r2SCAN gives GeO₈Si₂Sn [Cmmm] an electron effective mass of 0.33 electron masses.
r2SCAN predicts that Al₂InN₅Sc₂ [R3m] has an electron effective mass of 0.52 electron masses.
PBEsol predicts that CsNbRb₂Se₄ [I-42m] has an electron effective mass of 1.01 electron masses.
PBEsol gives BrCs₂IO₈ [I-4m2] an electron effective mass of 0.76 electron masses.
PBEsol predicts that Ge₄S₂SeTe [Cm] (remark: doubtful: the gap is so narrow that the bands may be inverted) has an electron effective mass of 0.13 electron masses.
r2SCAN predicts that calcium metatantalate [P4/mmm] (remark: doubtful) has an electron effective mass of 0.42 electron masses.
PBEsol gives AgFRaS [P4/nmm] an electron effective mass of 0.26 electron masses.
PBEsol+U+D3(BJ) predicts that LiCuHfBr6 [R3] (remark: doubtful) has an electron effective mass of 1.61 electron masses.
r2SCAN+SOC predicts that BrCl₅CsSiTl [Imm2] has an electron effective mass of 0.58 electron masses.
rSCAN gives CsNa2I3 [P-3m1] an electron effective mass of 0.34 electron masses.
optB88-vdW gives Ga2AlN2P [Imm2] (remark: doubtful: the gap is so narrow that the bands may be inverted) an electron effective mass of 0.17 electron masses.
r2SCAN gives YScN2 [P3m1] an electron effective mass of 0.22 electron masses.
mTASK gives Cl₆CsSrTl [P312] an electron effective mass of 3.31 electron masses.
HSE06 predicts that As₄GaIn₄N [I-4] has an electron effective mass of 0.03 electron masses.
r2SCAN gives AlInSSe₂ [Cc] an electron effective mass of 0.25 electron masses.
r2SCAN gives AuGaLiSc [F-43m] an electron effective mass of 0.89 electron masses.
LDA gives CaSiN2 [I-42d] an electron effective mass of 1.38 electron masses.
r2SCAN gives lutetium niobate [Cmcm] an electron effective mass of 0.94 electron masses.
r2SCAN gives SSeTe₂Zn₄ [P3m1] an electron effective mass of 0.15 electron masses.
mTASK predicts that AlAsSeSn [P3m1] has an electron effective mass of 0.54 electron masses.
r2SCAN gives BaGeSe₄Sr [Pm] (remark: doubtful) an electron effective mass of 0.42 electron masses.
PBEsol predicts that ordered Ba₀.₂₅Sr₀.₇₅S [P4/mmm] (remark: doubtful) has an electron effective mass of 0.42 electron masses.
HSE06 gives Ba₂S₄SrZn [P2/m] an electron effective mass of 0.25 electron masses.
PBEsol predicts that O₆Sr₂TiZr [C2/m] has an electron effective mass of 0.70 electron masses.
PBEsol gives Au₂I₄RbTl [I222] (remark: doubtful) an electron effective mass of 0.78 electron masses.
PBEsol predicts that FScSe [P6₃/mmc] has an electron effective mass of 0.32 electron masses.
r2SCAN gives C₄Cd₃N₈Zn [R-3m] an electron effective mass of 0.72 electron masses.
HISS+SOC predicts that AgIn₃Sb₂Te₂ [P-4m2] has an electron effective mass of 0.05 electron masses.
PBEsol gives HfO₈Sr₆ [Fm-3m] an electron effective mass of 0.46 electron masses.
rVV10 predicts that Mo₂S₅SeW [P3m1] has an electron effective mass of 0.69 electron masses.
r2SCAN gives CdInPSe [R3m] an electron effective mass of 0.08 electron masses.
PBEsol gives BaO₃Pd [P6₃/mmc] an electron effective mass of 0.96 electron masses.